Simulation summary

SevenNet-l3i5 (machine-learned potential) predicts that Zr2Fe2Al in Immm (+3% uniaxial strain along [100]) has an atomic volume of 16.5 A^3/atom.